At the r2SCAN level, a Ga dangling bond (backed by three N) with added NH2 near the interface of Al2SiO5 on GaN(0001) (depth 0.8 Å in the GaN, Ga-polar (0001) face against Al2SiO5, interface 1) (remark: one site in one model; the site was built around H, so may be tight; a lower structure may be missing; the passivant also bonds to other atoms; its depth differs with its charge; not checked against measurements) shows an E_bind (>0 = bound) relative to free NH2•, charge 0 before and after of 2.81 eV, a binding energy (positive if bound) relative to a free NH2 radical, Fermi level at mid-gap of GaN of 1.75 eV and a binding energy (bound if positive) w.r.t. the free NH2 radical, n-type limit with EF at the CBM of GaN of 2.81 eV. At the HISS level, an As dangling bond (backed by one As, one Ga and one In) with added NH2 near the interface of Al2O3 on As-terminated In0.5Ga0.5As(001) (top interface Al2O3/In0.5Ga0.5As(001) with As termination, no. 1, 0.9 Å on the In0.5Ga0.5As side) (remark: one site in one model; the carrier is trapped on other atoms nearby; the site was built around H, so may be tight; a lower structure may be missing; the passivant also bonds to other atoms; its depth differs with its charge; not checked against measurements) shows an E_bind (>0 = bound) relative to free NH2•, charge 0 before and after of 2.85 eV and a ΔEb (positive if bound) relative to a free NH2 radical for EF = E_VBM(In0.5Ga0.5As) of 2.85 eV. According to r2SCAN, a Ge dangling bond (backed by two Si and one Ge) with added NH2 near the interface of SiO2 on relaxed Si0.25Ge0.75(001) (within Si0.25Ge0.75, 1.4 Å from interface no. 1) (remark: one site in one model; the site was built around H, so may be tight; a lower structure may be missing; the passivant also bonds to other atoms; its depth differs with its charge; not checked against measurements) has an E_bind (>0 = bound) relative to free NH2•, charge 0 before and after of 2.73 eV, a ΔEb (positive if bound) relative to a free NH2 radical for EF = E_VBM(Si0.25Ge0.75) of 2.73 eV, a binding energy (positive if bound) relative to a free NH2 radical, Fermi level at mid-gap of Si0.25Ge0.75 of 2.73 eV and a binding energy (bound if positive) w.r.t. the free NH2 radical, n-type limit with EF at the CBM of Si0.25Ge0.75 of 2.54 eV.